{"formula": "cubic SiAsN", "sg": "P213, #198", "xc": "SCAN", "remark": "doubtful: it includes the strain energy of another functional's geometry", "energy of mixing from SiN2 and SiAs2 in the Pa-3 structure [meV/atom]": 431.8}